r2SCAN+SOC gives MnFePd4Al8 in P2/m a magnetization M of 0.29 μ_B/atom.

optB88-vdW predicts that RhPtNi2(100) surface in I-4m2 (thickness t = 7.3 Å) has a magnetization M of 0.49 μ_B/atom.

PBEsol gives zircon-type LuCrO4(110) surface (thickness t = 9.9 Å) a magnetization M of 0.17 μ_B/atom.

WC gives Co4Pt5Zn(110) surface in P4/mmm (thickness t = 3.8 Å) a magnetization M of 1.02 μ_B/atom.

HSE06 gives χ-Fe5C2(001) surface (thickness t = 9.7 Å) a magnetization M of 1.77 μ_B/atom.

PBEsol predicts that Ta2VFe3(10-10) surface in P63/mmc (thickness t = 12.6 Å) has a magnetization M of 0.46 μ_B/atom.

HSE06 gives NbFeNi2 in I4/mmm a magnetization M of 0.62 μ_B/atom.

r2SCAN gives the (100) surface of AmOCl in P4/nmm (9.9 Å film) a magnetization M of 2.00 μ_B/atom.

HSE06 predicts that the (001) surface of Ca3CrN3 in Cmcm (7.5 Å film) has a magnetization M of 0.14 μ_B/atom.

rVV10 predicts that RhMn3Se8 in P-3m1 has a magnetization M of 0.70 μ_B/atom.

r2SCAN predicts that CrTiSiN(11-20) surface in R3m (thickness t = 5.8 Å) has a magnetization M of 0.75 μ_B/atom.

PBEsol gives NdNi2Ge2 in I4/mmm a magnetization M of 0.71 μ_B/atom.

r2SCAN predicts that the (010) surface of Fe2Pt2PdNi in Cm (7.6 Å film) has a magnetization M of 1.45 μ_B/atom.

PBEsol+U+SOC predicts that CsRbCdNiF6 in F-43m (remark: not the ground state) has a magnetization M of 0.20 μ_B/atom.

r2SCAN gives the (110) surface of Mn2Au3Al in P4mm (9.5 Å film) a magnetization M of 1.45 μ_B/atom.

r2SCAN predicts that Cr2Pd6Ni in Fmmm (remark: not the ground state) has a magnetization M of 0.84 μ_B/atom.

PBEsol predicts that FeCo4Ni2 in Cm has a magnetization M of 1.43 μ_B/atom.

MVS predicts that MgFeIr2 in Fm-3m has a magnetization M of 1.04 μ_B/atom.

LDA gives Ru4FeGa5(101) surface in P4/mmm (thickness t = 11.7 Å) a magnetization M of 0.14 μ_B/atom.

r2SCAN gives GdBiO3 in Cm a magnetization M of 1.40 μ_B/atom.

SCAN predicts that Na2MnBr2Cl2 in Pmm2 has a magnetization M of 0.71 μ_B/atom.

HSE12 predicts that a slab model of the (110) surface of Zr2MnRh (thickness t ≈ 11 Å) has a magnetization M of 0.48 μ_B/atom.

PBEsol predicts that BaMo2O6 in P-31m has a magnetization M of 0.21 μ_B/atom.

PBEsol gives ScCoPtGa(110) surface in F-43m (thickness t = 4.3 Å) a magnetization M of 0.00 μ_B/atom.

rev-vdW-DF2 gives MnIr2Al4(0001) surface in R-3m (thickness t = 6.7 Å) (remark: doubtful) a magnetization M of 0.44 μ_B/atom.

HSE06 predicts that IrNiO4 in I41md has a magnetization M of 0.14 μ_B/atom.

PBEsol gives BaSr2RhO5(010) surface in Immm (thickness t = 5.9 Å) a magnetization M of 0.10 μ_B/atom.

vdW-DF-C09 gives a freestanding sheet of CrSb3S8 in R-3m (N = 2 layers) a magnetization M of 0.11 μ_B/atom.

LDA gives the (11-20) surface of NiAgCu2 in R-3m (3.9 Å film) a magnetization M of 0.11 μ_B/atom.

BLYP+SOC gives PdNi3(110) surface in P4/mmm (thickness t = 5.5 Å) a magnetization M of 0.60 μ_B/atom.

r2SCAN+rVV10 predicts that PtNi2Cu3(0001) surface in R-3m (thickness t = 6.3 Å) (remark: doubtful) has a magnetization M of 0.31 μ_B/atom.

PBEsol predicts that the (110) surface of Ni in Fm-3m (7.3 Å film) has a magnetization M of 0.66 μ_B/atom.